{"formula": "α-cristobalite SiO2(101) surface with 4.9 single silanol groups/nm²", "case": "reaction O-SiH2(NHtBu)* + HCOOH → O-SiH2(O2CH)* + tBuNH2 (co-reactant's ligand exchange; following O-H* + SiH2(NHtBu)2 → O-SiH2(NHtBu)* + tBuNH2; the grafted Si is bonded to one O of the surface), in-plane supercell area of 1.63 nm²", "xc": "HSE06-D3(BJ)//r2SCAN+rVV10", "remark": "r2SCAN+rVV10 missed its lab check on barriers; a barrierless path may exist; a higher saddle may lie on the way; a lower path may exist; the by-product is still bonded; the saddle covers only a later part of the step; the saddle covers only part of the step", "reverse barrier from the adsorbed products [eV]": 0.02}